Within RPBE//PBE0-D3(BJ), the gas-phase reaction Al(iPr-amd)(CH3)2 → Al(CH3CH(CH3)NC(CH3)NCHCH3)(CH3)2 + CH3 (iPr-amd: N,N'-diisopropylacetamidinate) (remark: not checked against measurements) is found to have a ΔH_rxn at 298 K of 260.3 kJ/mol.
the bimolecular gas-phase exchange TaF5 + Zn(C2H5)2 → Ta(C2H5)F4 + Zn(C2H5)F was studied in PBE0-D3(BJ)//ωB97X-D3(BJ) (remark: not checked against measurements), where its heat of reaction ΔH at 298 K equals 41.6 kJ/mol.
the gas-phase reaction SbF3 + H2O → SbF2(OH) + HF was studied in ωB97M-V//PBE0-D3(BJ) (remark: not checked against measurements), where its heat of reaction at 298 K (ΔH, negative if exothermic) equals 27.3 kJ/mol, its reaction Gibbs energy, ΔrG, at T = 298 K and p = 1 bar equals 27 kJ/mol, its reaction Gibbs energy, ΔrG, at T = 500 K and p = 1 bar equals 26 kJ/mol and its reaction Gibbs energy, ΔrG, at T = 700 K and p = 1 bar equals 24 kJ/mol.
the bimolecular gas-phase exchange HfI4 + SiH2Cl2 → HfClI3 + SiH2ClI was studied in PBE0-D3(BJ)//ωB97X-D3(BJ) (remark: not checked against measurements), where its heat of reaction ΔH at 298 K equals 0.5 kJ/mol.
the gas-phase reaction Pt(acac)2 → Pt(CH3C(O)CHCO)(acac) + CH3 (acac: acetylacetonate) was studied in r2SCAN+rVV10//PBE0-D3(BJ) (remark: not checked against measurements), where its ΔH_rxn at 298 K equals 290.9 kJ/mol.
the gas-phase reaction CH3CH2OH + cyclo[OSiH2OSiH2OSiH2] → CH3CH2OSiH2OSiH2OSiH2OH (second reactant: a molecular model of a siloxane ring of three Si; surface modeled: silica) was studied in r2SCAN-D4//ωB97X-D3(BJ) (remark: not checked against measurements), where its heat of reaction ΔH at 298 K equals -34.3 kJ/mol.
the gas-phase reaction CoCp(CO) + C6H5OH → CoH(OC6H5)Cp(CO) (second reactant: a molecular model of a phenolic hydroxyl; surface modeled: an oxidised carbon mask, or a resist) was studied in PW6B95-D3(BJ)//ωB97X-D3(BJ) (remark: not checked against measurements), where its heat of reaction ΔH at 298 K equals 34.4 kJ/mol.
the gas-phase insertion SiHCl3 + SiH2 → SiH3SiCl3 was studied in ωB97M-V//ωB97X-D3(BJ), where its heat of reaction ΔH at 298 K equals -221.1 kJ/mol, its reaction Gibbs free energy (T = 100 °C, p = 1 bar) equals -164.9 kJ/mol, its reaction Gibbs free energy (T = 200 °C, p = 1 bar) equals -149.4 kJ/mol, its reaction Gibbs free energy (T = 300 °C, p = 1 bar) equals -134.1 kJ/mol and its reaction Gibbs free energy (T = 400 °C, p = 1 bar) equals -118.8 kJ/mol.
the gas-phase reaction GaH2(NEt2) → GaH + HNEt2 was studied in ωB97M(2)//PBE0-D3(BJ) (remark: not checked against measurements), where its heat of reaction at 298 K (ΔH, negative if exothermic) equals 116.0 kJ/mol.
the reaction of MoO2Cl2 with SiH2Cl2 to form MoO2(SiHCl2)Cl and HCl in the gas phase was studied in r2SCAN-D4//ωB97X-D3(BJ) (remark: not checked against measurements; a species has a lower, rearranged form), where its heat of reaction ΔH at 298 K equals 125.3 kJ/mol.
Within PW6B95-D3(BJ)//ωB97X-D3(BJ), the gas-phase reaction HF + SiH(NH2)3 → H2 + SiF(NH2)3 (second reactant: a molecular model of a hydride on nitride; surface modeled: silicon nitride) (remark: not checked against measurements) is found to have a heat of reaction ΔH at 298 K of -156.9 kJ/mol.
the bimolecular gas-phase exchange ScCl3 + Zn(C2H5)2 → Sc(C2H5)Cl2 + Zn(C2H5)Cl was studied in PBE0-D3(BJ)//ωB97X-D3(BJ) (remark: not checked against measurements), where its heat of reaction ΔH at 298 K equals 32.7 kJ/mol.
Within r2SCAN-D4//ωB97X-D3(BJ), the bimolecular gas-phase exchange SiHCl3 + SiH3N(CH3)2 → SiHCl2N(CH3)2 + SiH3Cl (remark: not checked against measurements) is found to have a heat of reaction ΔH at 298 K of -24.7 kJ/mol.
the gas-phase reaction between MoOF4 and SiH2 yielding the insertion product MoO(SiH2F)F3 was studied in ωB97M-V//ωB97X-D3(BJ) (remark: this method missed its lab check on transition metals' reaction enthalpies), where its heat of reaction ΔH at 298 K equals -259.2 kJ/mol, its reaction Gibbs free energy (T = 100 °C, p = 1 bar) equals -209.2 kJ/mol, its reaction Gibbs free energy (T = 200 °C, p = 1 bar) equals -195.3 kJ/mol, its reaction Gibbs free energy (T = 300 °C, p = 1 bar) equals -181.4 kJ/mol and its reaction Gibbs free energy (T = 400 °C, p = 1 bar) equals -167.6 kJ/mol.
Within PBE0-D3(BJ), the gas-phase reaction Zr(nPr)4 → ZrH(nPr)3 + propene (remark: not checked against measurements) is found to have a heat of reaction at 298 K (ΔH, negative if exothermic) of 120.5 kJ/mol and a reaction entropy change at 298 K, 1 bar of 164 J/(mol K).
the gas-phase reaction BMe2(NHtBu) → BMe2(NH2) + Me2C=CH2 was studied in CCSD(T)//PBE0-D3(BJ) (remark: not checked against measurements), where its heat of reaction at 298 K (ΔH, negative if exothermic) equals 57.1 kJ/mol.